A Cl atom (bonded to C of the surface) of reacted SiCl4 (split into Cl3Si (on O) and CH3Cl (with CH3 from the slab, with no bond to the surface)) on α-cristobalite SiO2(101) with 4.9 OCH3 per nm² (coverage 0.61 per nm²) was studied in PBEsol ΔSCF on r²SCAN+rVV10 geometries (remark: its lab check passed, but had no case like this; other products may be lower), where its binding energy Eb of the chlorine 2p3/2 level with respect to the vacuum level of the surface without adsorbates (calibrated to one measured line) equals 204.59 eV. A Cl atom (bonded to B, and to Hf of the surface) of intact adsorbed BCl3 on fluorinated m-HfO2(001) with 7.6 bridging F/nm² (surface coverage 0.95 nm⁻²) was studied in r²SCAN ΔSCF on r²SCAN+rVV10 geometries (remark: its lab check passed, but had no case like this; one of several forms of this termination; the surface is metastable, as it has a lower form; partly dissociated, with a bond stretched by over 18%), where its binding energy Eb of the chlorine 2p3/2 level with respect to the vacuum level of the surface without adsorbates (calibrated to one measured line) equals 204.39 eV.